We ran PBE on cobalt(II) telluride (P6₃/mmc, hexagonal) and found that its density of electronic states g(E) within roughly 0.2 eV on either side of the Fermi level is 0.926 states/eV per atom and its mean Fermi speed is 3.483 10⁵ m/s.

We ran PBE on In₂Ga₂NSb₃ (R3m, rhombohedral) and found that its density of electronic states g(E) within roughly 0.2 eV on either side of the Fermi level is 0.268 states/eV per atom.

We ran PBE on PtPdSi2 (Pmn21) (+3% uniaxial strain along [010], other dimensions held) and found that its density of electronic states g(E) within roughly 0.2 eV on either side of the Fermi level is 0.250 states/eV per atom.

When Ge₃C (P3m1, trigonal) (-0.8% biaxial strain in the (0001) plane) is calculated with r2SCAN, the density of electronic states g(E) within roughly 0.2 eV on either side of the Fermi level is 0.143 states/eV per atom, the ΔE vs. the undeformed cell is 1.614 meV atom⁻¹ and the mean in-plane stress (negative in compression) is -1.783 GPa.